Calculated properties

[r2SCAN meta-GGA] Ni2Se6Ta9 (P-62m, hexagonal): states at Fermi level with spin-orbit coupling = 0.40 per eV per atom
[r2SCAN meta-GGA] Ge5SbY8 (I-4, tetragonal): states at Fermi level with spin-orbit coupling = 0.57 per eV per atom
[r2SCAN meta-GGA] GeMgPt (Pnma, orthorhombic): states at Fermi level with spin-orbit coupling = 0.30 per eV per atom
[r2SCAN meta-GGA] Sc2AgSn4 (I4/mmm): states at Fermi level with spin-orbit coupling = 0.44 per eV per atom
[r2SCAN meta-GGA] BBa2Pt6Si (R-3m, rhombohedral): states at Fermi level with spin-orbit coupling = 0.34 per eV per atom
[r2SCAN meta-GGA] Np2Ir3Zn (R-3m): states at Fermi level with spin-orbit coupling = 0.87 per eV per atom
[r2SCAN meta-GGA] CePdSn (Pnma): states at Fermi level with spin-orbit coupling = 0.85 per eV per atom
[r2SCAN meta-GGA] Al2AuCu3Zr2 (P3m1, trigonal): states at Fermi level with spin-orbit coupling = 0.39 per eV per atom
[r2SCAN meta-GGA] Ir4ScY3 (P4/mmm, tetragonal): states at Fermi level with spin-orbit coupling = 0.29 per eV per atom, cohesive energy with spin-orbit coupling = 6.11 eV/atom
[r2SCAN meta-GGA] AlB4Ta (Immm, orthorhombic): states at Fermi level with spin-orbit coupling = 0.15 per eV per atom, cohesive energy with spin-orbit coupling = 6.35 eV/atom
[r2SCAN meta-GGA] HfRh4Sc3 (R-3m, rhombohedral): states at Fermi level with spin-orbit coupling = 0.59 per eV per atom, cohesive energy with spin-orbit coupling = 5.92 eV/atom
[r2SCAN meta-GGA] Y2SnSi (P21/m): states at Fermi level with spin-orbit coupling = 0.47 per eV per atom
[r2SCAN+rVV10] As2Te4Zr5 (R-3m, rhombohedral): states at Fermi level with spin-orbit coupling = 0.28 per eV per atom
[r2SCAN meta-GGA] CuIr5Ti6 (Cmmm, orthorhombic): states at Fermi level with spin-orbit coupling = 0.79 per eV per atom, cohesive energy with spin-orbit coupling = 6.12 eV/atom
[r2SCAN meta-GGA] Pt2RuSc3 (P-3m1, trigonal): states at Fermi level with spin-orbit coupling = 0.62 per eV per atom, cohesive energy with spin-orbit coupling = 5.82 eV/atom
[r2SCAN+rVV10] Ag3Cl6I2Pu (C2/m, monoclinic): states at Fermi level with spin-orbit coupling = 0.57 per eV per atom
[r2SCAN meta-GGA] Ag2AuBa6Pd (P2_1/c, monoclinic): states at Fermi level with spin-orbit coupling = 0.66 per eV per atom
[r2SCAN meta-GGA] Ba2O6PtZn (Fm-3m, cubic): states at Fermi level with spin-orbit coupling = 0.30 per eV per atom
[r2SCAN meta-GGA] ordered Hf0.5Ti0.5Ru (P4/mmm, tetragonal): states at Fermi level with spin-orbit coupling = 0.19 per eV per atom, cohesive energy with spin-orbit coupling = 6.54 eV/atom
[r2SCAN+rVV10] CsCl-type yttrium antimonide: states at Fermi level with spin-orbit coupling = 0.47 per eV per atom
[r2SCAN meta-GGA] AuGaLaMg (F-43m, cubic): states at Fermi level with spin-orbit coupling = 0.39 per eV per atom
[r2SCAN meta-GGA] ordered Ta0.5Nb0.5W (F-43m, cubic): states at Fermi level with spin-orbit coupling = 0.76 per eV per atom, cohesive energy with spin-orbit coupling = 7.32 eV/atom
[r2SCAN meta-GGA] Co2Ir2Ru (C2/m, monoclinic): states at Fermi level with spin-orbit coupling = 0.97 per eV per atom, cohesive energy with spin-orbit coupling = 5.55 eV/atom
[r2SCAN meta-GGA] In2Ni9Sn (P4/mmm, tetragonal): states at Fermi level with spin-orbit coupling = 0.75 per eV per atom
[r2SCAN+rVV10] BiPdTi2 (P-3m1, trigonal): states at Fermi level with spin-orbit coupling = 0.61 per eV per atom
[r2SCAN meta-GGA] B4Ir2La2Rh3 (Fmmm, orthorhombic): states at Fermi level with spin-orbit coupling = 0.36 per eV per atom, cohesive energy with spin-orbit coupling = 6.34 eV/atom
[r2SCAN meta-GGA] Sc6Ir2O (P21/c): states at Fermi level with spin-orbit coupling = 0.65 per eV per atom, cohesive energy with spin-orbit coupling = 5.70 eV/atom
[r2SCAN meta-GGA] MgIr2Sn2 (Pmmn): states at Fermi level with spin-orbit coupling = 0.39 per eV per atom
[r2SCAN+rVV10] GeTaTe6 (C2/m): states at Fermi level with spin-orbit coupling = 0.40 per eV per atom
[r2SCAN meta-GGA] Rh3TaTi2 (P4/mmm, tetragonal): states at Fermi level with spin-orbit coupling = 1.01 per eV per atom, cohesive energy with spin-orbit coupling = 6.12 eV/atom
[r2SCAN meta-GGA] Ta3Mo2Cr (Cmmm): states at Fermi level with spin-orbit coupling = 0.68 per eV per atom
[r2SCAN+rVV10] ordered Y2AsTe0.5Se0.5 (P2/m, monoclinic): states at Fermi level with spin-orbit coupling = 0.37 per eV per atom